Computed values

With DFT (LDA), we obtain for ordered KRbSe0.5Te0.5 (R3m) a ΔH_mix relative to Rb4SeTe (R-3m) and K4SeTe (R-3m) of 8.539 meV/atom.